DFT results

Within r2SCAN meta-GGA, tetragonal Al<sub>5</sub>In<sub>4</sub>As<sub>9</sub> in I-4m2, #119 is found to have an electronic permittivity by r2SCAN of 9.65.

Within HSE06 hybrid DFT, LaBiAl2O6 in Imm2 is found to have a calculated least direct gap of 5.01 eV, a density of 7.56 g/cm³ and an energy above competing phases of 45 meV/atom.

tetragonal Ti<sub>3</sub>La<sub>2</sub>Cs<sub>2</sub>O<sub>10</sub> in I4/mmm, #139 was studied in r2SCAN meta-GGA, where its bulk modulus equals 67 GPa.

Within r2SCAN+rVV10, Be2SnSiAs4 in Pc is found to have a shear modulus of 53 GPa and a Young's modulus of 130 GPa.

Within r2SCAN meta-GGA, cubic RhLaGe<sub>3</sub> in Pm-3n, #223 is found to have a density of 7.91 g/cm³, an energy above competing phases of 111 meV/atom, a cohesive energy of 4.89 eV/atom and a states at Fermi level of 0.36 per eV per atom.

Hf10TlGa3C6Bi in P3m1 was studied in r2SCAN meta-GGA, where its density equals 11.73 g/cm³, its cohesive energy equals 6.64 eV/atom and its states at Fermi level equals 0.237 per eV per atom.

the (110) monoclinic GaNa<sub>3</sub>O<sub>3</sub> surface in P2<sub>1</sub>/c, #14 was studied in r2SCAN meta-GGA, where its surface energy equals 0.7 J/m².

the (100) tetragonal Co<sub>5</sub>Mg<sub>2</sub>SiB<sub>2</sub> surface in P4/mbm, #127 (spin-unpolarized) was studied in r2SCAN meta-GGA, where its surface energy equals 2.6 J/m².

Within r2SCAN meta-GGA, orthorhombic Al<sub>5</sub>Co<sub>6</sub>Y<sub>7</sub> in Pmc2<sub>1</sub>, #26 is found to have a density of 5.33 g/cm³, an energy above competing phases of 58 meV/atom, a cohesive energy of 4.46 eV/atom and a states at Fermi level of 0.67 per eV per atom.

Within r2SCAN meta-GGA, HfW6O12 in R-3 is found to have a volume of 12 Å³ per atom.

tetragonal Ga<sub>2</sub>IrNiLa in P4/nmm, #129 was studied in r2SCAN meta-GGA, where its density equals 9.63 g/cm³, its energy above competing phases equals 24 meV/atom, its cohesive energy equals 4.96 eV/atom and its states at Fermi level equals 0.68 per eV per atom.

Within HSE06 hybrid DFT, triclinic PtAc<sub>6</sub>I<sub>10</sub> in P-1, #2 is found to have a calculated least direct gap of 0.71 eV.

monoclinic TiLi<sub>2</sub>S<sub>3</sub> in C2/m, #12 was studied in r2SCAN+rVV10, where its volume equals 16 Å³ per atom.

Within r2SCAN meta-GGA, cubic potassium antimony hexafluoride is found to have a volume of 16 Å³ per atom.

A neutral vacancy on the Te sublattice in hexagonal Cr<sub>2</sub>Te<sub>3</sub>O<sub>9</sub> in P6<sub>3</sub>/m, #176 (Te-rich) was studied in r2SCAN meta-GGA, where its formation energy equals 4.3 eV.

Within r2SCAN meta-GGA, GdAg24AlRh6F48 in P-1 is found to have a calculated band gap of 1.2 eV.

monoclinic RhCuTe<sub>4</sub> in P2/m, #10 was studied in r2SCAN+D4, where its shear modulus equals 28 GPa and its Young's modulus equals 69 GPa.

wurtz-stannite MgCu<sub>2</sub>SiS<sub>4</sub> was studied in r2SCAN meta-GGA, where its bulk modulus equals 80 GPa.

Within r2SCAN meta-GGA, the (10-11) hexagonal Re<sub>3</sub>WSc<sub>2</sub> surface in P6<sub>3</sub>/mmc, #194 is found to have a work function of 3.4 eV.

The (110) surface of PtAlSi in F-43m was studied in r2SCAN meta-GGA, where its work function equals 4.8 eV.

rhombohedral Y<sub>4</sub>N<sub>3</sub> in R-3m, #166 was studied in r2SCAN+rVV10, where its volume equals 17 Å³ per atom.

trigonal Hf<sub>6</sub>LaN<sub>9</sub> in P-31m, #162 was studied in DFT (PBEsol), where its shear modulus equals 83 GPa and its Young's modulus equals 212 GPa.

Within r2SCAN meta-GGA, trigonal Cr<sub>9</sub>MgTe<sub>10</sub> in P-3m1, #164 is found to have a formation energy of -0.4 eV per atom.

Within r2SCANh, monoclinic Cu<sub>24</sub>As<sub>7</sub>PoS<sub>31</sub>Cl in Cm, #8 is found to have a net magnetic moment of 0.0 μB per atom.

Within r2SCAN+U, the (13-3) monoclinic AuMn<sub>2</sub>CoO<sub>6</sub> surface in C2/m, #12 (on: cation) is found to have an adsorption energy of H2O on a metal or metalloid ion of -1.00 eV, an adsorption energy of NH3 on a metal or metalloid ion of -1.38 eV and an adsorption energy of H2O on a metal or metalloid ion less that of NH3 of 0.38 eV.

tetragonal YCsTe<sub>4</sub> in P4/nbm, #125 (elements: metals) was studied in r2SCAN+rVV10, where its energy of the cheapest swap of two unlike atoms equals 3.14 eV.

Within r2SCAN meta-GGA, SrLaAlGeO6 in P4/nmm is found to have a formation energy of -3.1 eV per atom.

The (411) surface of Ca3Mg5F16 in P2/c was studied in r2SCAN+rVV10, where its ionization potential equals 8.3 eV.

Within r2SCAN+U, with faces that a learned potential relaxed and DFT didn't, triclinic Cu<sub>2</sub>LiKSi<sub>4</sub>O<sub>10</sub>F<sub>2</sub> in P-1, #2 is found to have a formation energy of a 5 nm particle, from slabs that a learned potential relaxed and DFT didn't of -2.578 eV per atom.

Within r2SCAN meta-GGA, triclinic In<sub>7</sub>GaGe<sub>7</sub>O<sub>28</sub>C in P1, #1 is found to have a net magnetic moment of 0.0 μB per atom.

orthorhombic Mo<sub>2</sub>HfMnMg<sub>2</sub>Ba<sub>6</sub>O<sub>18</sub> in Immm, #71 was studied in r2SCAN meta-GGA, where its bulk modulus equals 141 GPa.

Within r2SCAN meta-GGA, monoclinic Ta<sub>4</sub>Ba<sub>5</sub>O<sub>14</sub> in C2/m, #12 is found to have a formation energy of -3.2 eV per atom.